crystal & symmetry & method & position of the main maximum of −Im(1/ε) in TD-DFT [eV] \\
\hline
Zn$_3$SeS$_2$ & Cc, no. 9 & time-dependent r2SCAN & 17.2 \\
Nb$_5$InC$_2$ (niobium indium carbide) & Immm, no. 71 & time-dependent r2SCAN & 21.1 \\
Ca-Au-Cd compound CaAuCd & Pnma, no. 62 & time-dependent r2SCAN & 11.8 \\
monoclinic Na2US3 & No. 12 & time-dependent r2SCAN & 16.9 \\
ScAl$_2$B$_6$ (scandium aluminum boride) & Pbam, no. 55 & time-dependent r2SCAN & 21.8 \\
Sr3Al2P4 & C2/c & time-dependent r2SCAN & 14.8 \\
Zr-Rh compound ZrRh & Pnma, no. 62 & time-dependent r2SCAN & 20.2 \\
Eu-Ir-Zn compound EuIrZn$_2$ & Cmcm, no. 63 & time-dependent r2SCAN & 14.7 \\
BaSr2IrO5 & Immm & time-dependent LDA & 30.9 \\
Ca$_2$Ir$_2$O$_7$ (calcium iridium oxide) & Fd$\bar{3}$m, no. 227 & time-dependent r2SCAN & 36.2 \\
LaMnSi$_2$ (lanthanum manganese silicide) & Cmcm, no. 63 & time-dependent r2SCAN & 15.7 \\
Ag$_2$SiS$_3$ & P2$_1$/c, no. 14 & time-dependent r2SCAN & 19.0 \\
Mn$_3$Al$_2$Ge (manganese aluminum germanide) & Cmmm, no. 65 & time-dependent r2SCAN & 18.3 \\
Y-U-Ru compound Y$_3$U$_2$Ru$_4$ & C2/m, no. 12 & time-dependent r2SCAN & 16.1 \\
Ca$_4$IrO$_6$ (calcium iridium oxide) & R$\bar{3}$c, no. 167 & time-dependent r2SCAN & 37.1 \\
Tl$_2$TcCl$_6$ (thallium technetium chloride) & Fm$\bar{3}$m, no. 225 & time-dependent r2SCAN & 21.6 \\